Computed values

| formula | symmetry | method | remark | result |
|---|---|---|---|---|
| ZrCoGe₂ | P4/nmm | HSE06 | - | calculated band gap 0.0 eV |
| In₆N₂PAs₃ | P3m1 | MACE-MPA-0 (machine-learned potential) | without LO-TO splitting | highest zone-center phonon 518 cm-1 |